Simulation summary

A substitutional Bi impurity at the Ga site in gallium aluminum phosphide GaAl3P4 (P-43m) (chemically ordered alloy) was studied in HSE06, where its emission bandwidth at room temperature for hole capture by a center of charge 0 equals 0.23 eV.

Au adatom on monolayer MoS2, biaxial tensile strain ε = 3%, single-adatom limit was studied in r²SCAN+rVV10 in VASP (remark: this method missed its lab check on barriers), where its Ea for hopping along the fast-diffusion direction equals 0.057 eV.

Within r²SCAN on HSE06 geometries, the Al-Fe pair (Al_Ga–Fe_Ga) in β-gallia (C2/m) (charge +1, spin 2, on the Ga site with 6 O at a mean 2.00 Å and the Ga site with 6 O at a mean 2.00 Å, about C1 symmetry, nucleus: Al with 6 O at 1.87 to 1.99 Å, part of the defect, 3.07 Å from the atom with the most spin) (remark: the ground state is unsure) is found to have an aluminum-27 nuclear quadrupole coupling eQV_zz/h of 4.97 MHz and a Voronoi atomic spin population ρ of 0.003 electrons.

an isolated Pt adatom on strained Mo(110) (in-plane εxx = εyy = −1.5%) was studied in r²SCAN+rVV10 (remark: this method missed its lab check on metal adatoms), where its atomic adsorption energy with respect to the isolated atom (negative means binding) equals -6.667 eV.

Within transition-state theory on PBEsol with r²SCAN+rVV10's prefactor, a Si adatom on bare GaAs(110) (remark: the same calculation in r2SCAN+rVV10 missed its lab check on barriers; the adatom is metastable, as it's lower once it enters or rearranges the surface) is found to have a surface-diffusion hop rate per path, lowest-barrier direction, 25 °C of 1100 s⁻¹, a surface-diffusion hop rate per path, lowest-barrier direction, 100 °C of 92000 s⁻¹, a surface-diffusion hop rate per path, lowest-barrier direction, 250 °C of 1.4e+07 s⁻¹ and a surface-diffusion hop rate per path, lowest-barrier direction, 400 °C of 2.4e+08 s⁻¹.

Within HSE06 on r²SCAN+rVV10 geometries, HfO2:(Sc,P) in the polar Pca2₁ phase, on 3.12% and 3.12% of cation sites respectively (stress-free, one Hf30ScPO64 SQS, homogeneous ferroelectric reversal along the tetragonal-mediated path) (remark: the tetragonal structure is distorted) is found to have a calculated electronic band gap (at the transition state) of 5.47 eV.

Within HSE06, an O-vacancy–2H complex near the interface of an Al2O3 overlayer on Al0.25Ga0.75N(0001) (Al2O3/Al0.25Ga0.75N interface #1 (Ga-polar, (0001)), 0.8 Å on the amorphous Al2O3 side) (remark: one site in one model; the passivant doesn't stay bonded at the defect; its depth differs with its charge) is found to have a net spin polarization N↑ − N↓ in charge state +4 of 0.00 Bohr magnetons.

A substitutional Co impurity at the Mg site in magnesium cadmium telluride Mg3CdTe4 (P-43m) (chemically ordered alloy, growth conditions giving the lowest formation energy, Δμ(Co) = 0 eV, Δμ(Mg) = -1.75 eV with respect to elemental Co and Mg) was studied in r²SCAN+rVV10 with HSE06 band edges (remark: the defect may not keep this charge in a larger cell; not checked against measurements), where its formation energy at the VBM for charge state +2 equals 0.95 eV.

Within r²SCAN, an O atom (bonded to 1 In, 1 Ga and 2 Zn; 3.43 Å from the defect) at interstitial H (charge -1; as a hydroxyl; nearest metals Zn at 2.5 Å, Zn at 2.5 Å, Zn at 2.7 Å, Ga at 2.8 Å and In at 3.1 Å) in amorphous In-Ga-Zn-O (In:Ga:Zn = 1:1:2) (remark: not checked against measurements; a learned potential made the glass; it may ionize in a larger cell; metals trap two of the electrons, and in HSE06 such forms are almost never as stable as charge +1; includes a lasting rearrangement of the glass; without the cell's charged background, about 0.2 eV higher per unit of positive charge; with the core hole its sign may differ) is found to have an initial-state O 1s binding energy relative to the average for oxygen in the defect-free film of -0.41 eV and an initial-state O 1s core-level shift (CLS) from the same atom's binding energy in the pristine structure of -0.49 eV.

SiH2I2(ads) on (Ni,Si)-terminated NiSi(111) with Cl preadsorbed at 6.9 nm⁻² (1.16 nm² surface supercell) was studied in RPBE//rev-vdW-DF2 (remark: the same calculation in rev-vdW-DF2 missed its lab check on clean surfaces; it may split as it lands; an adsorbed state may be short-lived; it binds differently on the clean surface), where its change in adsorbate binding energy from the clean surface (positive = weakened, negative = strengthened) equals 0.10 eV.

a single Cr atom adsorbed on Ru(0001) was studied in r²SCAN+rVV10 (remark: this method missed its lab check on metal adatoms; functionals disagree on its spin), where its atomic adsorption energy with respect to the isolated atom (negative means binding) equals -3.201 eV.

Within transition-state theory on RPBE with rev-vdW-DF2's prefactor, a single In adatom on bare β-Mo2N(001) (remark: the same calculation in r2SCAN+rVV10 missed its lab check on barriers) is found to have a surface-diffusion hop rate per path, lowest-barrier direction, 25 °C of 630000 s⁻¹, a surface-diffusion hop rate per path, lowest-barrier direction, 100 °C of 1.4e+07 s⁻¹, a surface-diffusion hop rate per path, lowest-barrier direction, 250 °C of 5e+08 s⁻¹ and a surface-diffusion hop rate per path, lowest-barrier direction, 400 °C of 3.6e+09 s⁻¹.

The La-N pair (La_Hf–N_O) in hafnium zirconate (HfZrO4) (Pc) (polar orthorhombic phase, Hf and Zr in alternate (001) planes, charge +1, spin 1/2, on the O site with 2 Hf and 2 Zr at a mean 2.19 Å, about C1 symmetry, nucleus: Zr with 7 O at 2.00 to 2.38 Å and 1 N at 2.15 Å, 2.15 Å from the atom with the most spin) was studied in HSE06 (remark: this charge is never the stable one; the isotropic part is numerically unsure by about 3 MHz; the isotropic part lacks core polarization), where its a_iso(⁹¹Zr) equals 9.73 MHz.

The reaction Zr* + 4 F* + 3 HBr(g) → Zr vacancy + ZrFBr3(g) + 3 HF(g) at a top Zr atom (originally bonded to 6 F) on ZrF4 in the amorphous phase (surface unit cell of 1.39 nm²) was studied in r²SCAN+rVV10 (remark: this method missed its lab check on which materials etch; one site of one small amorphous model), where its overall reaction energy per removed atom equals 3.50 eV.

Within r²SCAN, boron monoarsenide (BAs) (F-43m) (shear plane (110), shear direction [1-10], remaining stresses zero) is found to have a G (small strain) of 111 GPa.

F-43m AlAs containing 6.8×10²⁰ cm⁻³ of Si_As defects (3.12% of As sites) (regularly spaced neutral dopants, constrained to the pristine r2SCAN cell, no SO coupling) was studied in LAK on r²SCAN geometries (remark: not checked against measurements; the mass is rough, as the band is strongly mixed), where its doped-to-undoped band velocity ratio at the Fermi surface, corrected for supercell band folding equals 0.99.